{"formula": "Sn2Si2CGe3", "sg": "#38", "case": "at p = 8 GPa", "xc": "HSE06", "theoretical band gap [eV]": 0.00}
{"formula": "Al2Cu3Co", "sg": "#65", "xc": "r2SCAN", "density [g/cm³]": 6.985, "mean distance to the nearest neighbour [Å]": 2.477, "lattice constant a [Å]": 3.765, "lattice constant b [Å]": 10.87, "lattice constant c [Å]": 3.526, "mean distance from the Co site to its 12 nearest neighbours [Å]": 2.542}